- the gas-phase abstraction W((CH3)3CN)2(N(CH3)2)2 + CH3 → W((CH3)3CN)2(CH3NCH2)(N(CH3)2) + CH4: transition-state theory with Eckart tunneling on ωB97M-V//ωB97X-D3(BJ) (remark: not checked against measurements) log10 of the reaction efficiency k/k_coll at 100 °C in the high-pressure limit -8.6, log10 of the reaction efficiency k/k_coll at 200 °C in the high-pressure limit -7.9, log10 of the reaction efficiency k/k_coll at 300 °C in the high-pressure limit -7.3, log10 of the reaction efficiency k/k_coll at 400 °C in the high-pressure limit -6.9
- the gas-phase protolysis Ti(N(CH3)2)3Cp + HCOOH → Ti(N(CH3)2)3(HCOO) + CpH: transition-state theory with Eckart tunneling on ωB97M-V//ωB97X-D3(BJ) (remark: this method missed its lab check on rates; part of the path wasn't followed, so the barrier may be higher) log10 of the reaction efficiency k/k_coll at 100 °C in the high-pressure limit -16.3, log10 of the reaction efficiency k/k_coll at 200 °C in the high-pressure limit -14.2, log10 of the reaction efficiency k/k_coll at 300 °C in the high-pressure limit -12.8, log10 of the reaction efficiency k/k_coll at 400 °C in the high-pressure limit -11.7
- reaction of Ga(C₂H₅)₂I with HI to form Ga(C₂H₅)I₂ and C₂H₆ in the gas phase: transition-state theory with Eckart tunneling on ωB97M-V//ωB97X-D3(BJ) (remark: this method missed its lab check on rates) log10 of the reaction efficiency k/k_coll at 100 °C in the high-pressure limit -9.0, log10 of the reaction efficiency k/k_coll at 200 °C in the high-pressure limit -8.0, log10 of the reaction efficiency k/k_coll at 300 °C in the high-pressure limit -7.3, log10 of the reaction efficiency k/k_coll at 400 °C in the high-pressure limit -6.8
- gas-phase ligand exchange RhCl3 + Si(CH3)3(N(CH3)2) → Rh(N(CH3)2)Cl2 + SiCl(CH3)3: transition-state theory with Eckart tunneling on ωB97M-V//ωB97X-D3(BJ) (remark: not checked against measurements; in ωB97M-V at 300 °C it's limited by collisions, so only an upper bound; a ground state's spin is unsure; needs a change of spin, so may be far slower; overstated, as the saddle lies below the reactants) log10 of the singlet-channel reaction efficiency k/k_coll at 100 °C in the high-pressure limit 0.0, log10 of the singlet-channel reaction efficiency k/k_coll at 200 °C in the high-pressure limit 0.0, log10 of the singlet-channel reaction efficiency k/k_coll at 300 °C in the high-pressure limit -0.1, log10 of the singlet-channel reaction efficiency k/k_coll at 400 °C in the high-pressure limit -0.7
- reaction of Nb(CH₃O)F₄ with CH₃OH to form Nb(CH₃O)₂F₃ and HF in the gas phase: transition-state theory with Eckart tunneling on ωB97M-V//ωB97X-D3(BJ) (remark: this method missed its lab check on rates; overstated, as the saddle lies below the reactants) log10 of the reaction efficiency k/k_coll at 100 °C in the high-pressure limit -5.4, log10 of the reaction efficiency k/k_coll at 200 °C in the high-pressure limit -5.5, log10 of the reaction efficiency k/k_coll at 300 °C in the high-pressure limit -5.5, log10 of the reaction efficiency k/k_coll at 400 °C in the high-pressure limit -5.4
- gas-phase abstraction reaction of B(CH₃)₃ with OH to give B(CH₂)(CH₃)₂ and H₂O: transition-state theory with Eckart tunneling on ωB97M-V//ωB97X-D3(BJ) log10 of the reaction efficiency k/k_coll at 100 °C in the high-pressure limit -3.3, log10 of the reaction efficiency k/k_coll at 200 °C in the high-pressure limit -3.3, log10 of the reaction efficiency k/k_coll at 300 °C in the high-pressure limit -3.2, log10 of the reaction efficiency k/k_coll at 400 °C in the high-pressure limit -3.2
- the gas-phase silylation Rh(MeCp)(chd) + SiH4 → Rh(SiH3)(chd) + MeCpH, MeCpH: 1-methylcyclopentadiene, chd: 1,3-cyclohexadiene: transition-state theory with Eckart tunneling on ωB97M-V//ωB97X-D3(BJ) (remark: not checked against measurements; part of the path wasn't followed, so the barrier may be higher; a far lower saddle may exist; another path may be far faster) log10 of the reaction efficiency k/k_coll at 100 °C in the high-pressure limit -23.9, log10 of the reaction efficiency k/k_coll at 200 °C in the high-pressure limit -18.7, log10 of the reaction efficiency k/k_coll at 300 °C in the high-pressure limit -16.0, log10 of the reaction efficiency k/k_coll at 400 °C in the high-pressure limit -14.1
- the gas-phase ligand exchange SnH2(CH3)2 + BH3 → SnH3(CH3) + BH2CH3: transition-state theory with Eckart tunneling on ωB97M-V//ωB97X-D3(BJ) (remark: not checked against measurements) log10 of the reaction efficiency k/k_coll at 100 °C in the high-pressure limit -8.6, log10 of the reaction efficiency k/k_coll at 200 °C in the high-pressure limit -7.7, log10 of the reaction efficiency k/k_coll at 300 °C in the high-pressure limit -7.0, log10 of the reaction efficiency k/k_coll at 400 °C in the high-pressure limit -6.6
- gas-phase abstraction reaction of Hf(CH₃O)₄ with CH₃ to give Hf(CH₃O)₃(HCHO) and CH₄: transition-state theory with Eckart tunneling on ωB97M-V//ωB97X-D3(BJ) (remark: not checked against measurements) log10 of the reaction efficiency k/k_coll at 100 °C in the high-pressure limit -8.7, log10 of the reaction efficiency k/k_coll at 200 °C in the high-pressure limit -7.8, log10 of the reaction efficiency k/k_coll at 300 °C in the high-pressure limit -7.1, log10 of the reaction efficiency k/k_coll at 400 °C in the high-pressure limit -6.5